Crystal; Symmetry; System; Method; Remark; Result
TaNb2MoAs4; Pmm2; -; PBEsol+SOC; doubtful: the average over energy may be far from the value at the Fermi level itself, and can even change the other way; near-Fermi-level density of states (DOS, window half-width ≈ 0.2 eV) 0.374 states/eV per atom
cubic VNbFe4 intermetallic; F-43m; -; GGA-PBEsol; doubtful; "near-Fermi-level density of states (DOS, window half-width ≈ 0.2 eV) 1.385 states/eV per atom; spin polarisation near the Fermi level -0.29 %; Voigt–Reuss–Hill shear modulus 114.6 GPa; Hill-averaged Young's modulus 291.0 GPa; elastic tensor component C11 336.9 GPa; elastic tensor component C12 147.0 GPa"
Pd3AgCu2Au2; R3m; -; EV93; -; near-Fermi-level density of states (DOS, window half-width ≈ 0.2 eV) 0.349 states/eV per atom
orthorhombic TaCu5 intermetallic; Cmmm; with the lattice vectors of TaRh5; GGA-PBEsol; -; near-Fermi-level density of states (DOS, window half-width ≈ 0.2 eV) 0.788 states/eV per atom
tetragonal VMn2 intermetallic; I4/mmm; -; r²SCAN; -; "near-Fermi-level density of states (DOS, window half-width ≈ 0.2 eV) 1.060 states/eV per atom; ⟨vF⟩ 3.334 10⁵ m/s"
tetragonal Co6PtPd intermetallic; P4/mmm; uniaxially strained by +3.6% along [110]; GGA-PBEsol; -; "near-Fermi-level density of states (DOS, window half-width ≈ 0.2 eV) 1.170 states/eV per atom; spin polarisation near the Fermi level -71.99 %; maximum spin magnetic moment on a single atom 1.790 μ_B; longitudinal stress in uniaxial tension (+) or compression (−) 8.836 GPa"
tetragonal PtNi6Cu intermetallic; P4/mmm; -; GGA-PBEsol; -; "near-Fermi-level density of states (DOS, window half-width ≈ 0.2 eV) 1.384 states/eV per atom; spin polarisation near the Fermi level -66.56 %; Voigt–Reuss–Hill shear modulus 98.36 GPa; Hill-averaged Young's modulus 257.8 GPa; elastic tensor component C11 313.4 GPa; elastic tensor component C12 180.5 GPa"
rhombohedral niobium titanium zirconium nitride Nb2TiZr2N5; R3m; -; GGA-PBEsol; -; near-Fermi-level density of states (DOS, window half-width ≈ 0.2 eV) 0.378 states/eV per atom
HfTiC; P4/nmm; -; SCAN+rVV10; -; near-Fermi-level density of states (DOS, window half-width ≈ 0.2 eV) 0.524 states/eV per atom
trigonal BaFeGeO6; P312; -; TASK; -; "near-Fermi-level density of states (DOS, window half-width ≈ 0.2 eV) 0.536 states/eV per atom; spin polarisation near the Fermi level 98.15 %; maximum spin magnetic moment on a single atom 2.763 μ_B"
ZrHf3Si3Ge; Pm; on the lattice of ZrTi3Si3Ge; revTPSS; -; near-Fermi-level density of states (DOS, window half-width ≈ 0.2 eV) 0.247 states/eV per atom
orthorhombic MnFe3PtNi intermetallic; Pmm2; -; TM; doubtful; "near-Fermi-level density of states (DOS, window half-width ≈ 0.2 eV) 0.762 states/eV per atom; spin polarisation near the Fermi level -9.21 %; maximum spin magnetic moment on a single atom 2.704 μ_B"